Simulation summary

formula; symmetry; theory; result
In3B4P6As; R3m; PET-OMat-S (machine-learned potential); "elastic modulus C44 42.50 GPa; Hill-averaged Poisson ratio 0.284; HV (empirical estimate) 6.547 GPa; longitudinal sound speed in the polycrystalline material 5.715 km s⁻¹; speed of sound (shear waves, polycrystal) 3.139 km s⁻¹; elastic Debye temperature θD 401.4 K"
Ca2IrZn6; P-3m1; SevenNet-l3i5 (machine-learned potential); "elastic modulus C44 17.57 GPa; Hill-averaged Poisson ratio 0.372; longitudinal sound speed in the polycrystalline material 3.436 km s⁻¹; speed of sound (shear waves, polycrystal) 1.551 km s⁻¹; elastic Debye temperature θD 196.7 K"
ScPt2Ga; I4/mmm; PET-MAD-S 1.6 (machine-learned potential); "elastic modulus C44 53.50 GPa; Hill-averaged Poisson ratio 0.366"
Mo2Si3C5; R3m; PET-OMAD-S (machine-learned potential); "elastic modulus C44 57.96 GPa; Hill-averaged Poisson ratio 0.320; longitudinal sound speed in the polycrystalline material 8.233 km s⁻¹; speed of sound (shear waves, polycrystal) 4.234 km s⁻¹; elastic Debye temperature θD 631.1 K"
HfV2C2; R-3m; PET-MAD-S 1.6 (machine-learned potential); "elastic modulus C44 68.88 GPa; Hill-averaged Poisson ratio 0.251; longitudinal sound speed in the polycrystalline material 6.281 km s⁻¹; speed of sound (shear waves, polycrystal) 3.620 km s⁻¹; elastic Debye temperature θD 529.9 K"
NbVMo2; Fm-3m; DFT-LDA; "elastic modulus C44 65.49 GPa; Hill-averaged Poisson ratio 0.342; longitudinal sound speed in the polycrystalline material 6.190 km s⁻¹; speed of sound (shear waves, polycrystal) 3.034 km s⁻¹; elastic Debye temperature θD 413.1 K"
HfZrN; P3m1; PET-OMat-S (machine-learned potential); "elastic modulus C44 53.19 GPa; Hill-averaged Poisson ratio 0.286; longitudinal sound speed in the polycrystalline material 5.083 km s⁻¹; speed of sound (shear waves, polycrystal) 2.784 km s⁻¹; elastic Debye temperature θD 366.8 K"
InAl5P4As2; P3m1; PET-MAD-S 1.6 (machine-learned potential); "elastic modulus C44 35.83 GPa; Hill-averaged Poisson ratio 0.263; HV (empirical estimate) 6.164 GPa; longitudinal sound speed in the polycrystalline material 6.230 km s⁻¹; speed of sound (shear waves, polycrystal) 3.531 km s⁻¹; elastic Debye temperature θD 416.4 K"